Simulation summary

[HSE06-D3(BJ)//r²SCAN+rVV10] a-SiO2 slab carrying 1.4 free OH per nm² of surface, etch step (*O)3Si(OH) + HF(g) + H2O(g) → (*O)2SiF(OH) + *OH + H2O(g) (HF breaking the Si-O back bond, with H2O as the proton's relay), at the Si that starts bonded to O at 1.62, O at 1.63, O at 1.65 and O at 1.66 Å, whose 1.66 Å bond breaks, 1.45 nm² cell (remark: r2SCAN+rVV10 missed its lab check on barriers; one patch of a glass that a learned potential made; one site of one small amorphous model; the surface is metastable, as it has a lower form): E(TS) − E(separated reactants) = -0.51 eV, reverse barrier height measured from the adsorbed product state = 2.12 eV